Calculated properties

compound; case; functional; remark; Zr 3d5/2 BE shift from the substrate signal [eV]; initial-state part of BE(Zr 3d5/2) − BE(substrate Zr 3d5/2) [eV]; final-state contribution to the Zr 3d5/2 core-level shift relative to the substrate peak [eV]
clean m-ZrO2(-111); "surface Zr atom (bonded to 6 O, and to N of the adsorbate; 1.1 Å below the adsorbate-free surface's top heavy atom) beside intact adsorbed aniline, coverage 0.75 per nm²"; r²SCAN ΔSCF on r²SCAN+rVV10 geometries; "its lab check passed, but had no case like this; less sure for a transition metal in a compound"; 0.09; 0.10; -0.01